Simulation summary

| compound | space group | system | method | result | experimental value |
|---|---|---|---|---|---|
| Zr₃AlC₂ MAX phase | P6₃/mmc | antimony substituting for zirconium (Sb_Zr) (6-fold site), substitution level 1/18 | r²SCAN | substitution energy 7.23 eV | - |
| lithium tantalum oxide (Li₂TaO₃) | C2/m | neutral tantalum vacancy (V_Ta), 36-atom supercell | r²SCAN | calculated largest spacing between adjacent energy levels near the Fermi level 4.042 eV; calculated energy separation between the highest filled and lowest empty states 0.000 eV | - |
| sodium dysprosium selenide (NaDySe₂) | R3̄m | - | GGA-PBEsol | unit-cell parameter a 4.087 angstrom; c 20.66 angstrom; ρ 5.725 g/cc; mean nearest-neighbour (NN) spacing 2.882 angstrom; shortest interatomic distance 2.842 angstrom | a = 4.124, c = 20.83 Å (α-NaFeO2 type, hexagonal axes) |
| V-Mo compound V₈Mo | I4/mmm | (101) slab, thickness t = 8.5 Å | GGA-PBEsol | calculated E_gap 0.00 eV | - |
| NiAlSn | F-43m | neutral Sn-on-Ni antisite, 24-atom cell | r²SCAN | average DOS within approximately ±0.4 eV of the Fermi level 0.252 states/eV per atom | - |
| Ga₂BAs₃ (100) | I4̄m2 | thickness t = 9.4 Å | MS-PBEl | E_vac − E_CBM 4.48 eV | - |
| Ti6CuRhPt4 | I4/mmm | - | HSE06 | average DOS within approximately ±0.4 eV of the Fermi level 0.771 states/eV per atom; mixing enthalpy with respect to P4/mmm Ti₃RhPt₂ and P4/mmm Ti₃CuPt₂ -2.620 meV atom⁻¹ | - |
| LaCu2GaGe | I4mm | neutral Ga-on-La antisite, 25-atom cell, from the pure elements | PET-MAD-S 1.6 (machine-learned potential) | E_f 3.73 eV | - |
| Zn₃Cd₃Sn₅GeAs₁₂ | P1 | - | MACE-MPA-0 (machine-learned potential) | transverse acoustic velocity vT in polycrystalline form 1.905 km s⁻¹; ΘD (elastic) 211.5 K | - |
| Cu5Al | P-62m | (10-10) surface, 15.3 Å film | r²SCAN | average DOS within approximately ±0.2 eV of the Fermi level 0.333 states/eV per atom | - |
| CuFe2S3 | Pnma | (010) surface, 4.8 Å film | r²SCAN | work function Φ 5.18 eV | - |
| Pt₄SSe₇ | P3m1 | neutral lithium interstitial (Liᵢ), 36-atom supercell | rVV10 | average DOS within approximately ±0.4 eV of the Fermi level 0.322 states/eV per atom | - |